DFT results

Ta2TcMn (Fm-3m)
functional: r²SCAN
ΔH_f: -0.32 eV per atom

NbSeS₃ (P1, No. 1)
functional: r2SCAN+rVV10
ΔH_f: -0.71 eV per atom

CdBaLi₄ (P3̄m1, No. 164)
functional: r2SCAN+rVV10
ΔH_f: -0.08 eV per atom

AlB2-type lutetium disilicide
functional: r2SCAN, from the optical spectrum
Drude plasma energy ħω_p: 7.37 eV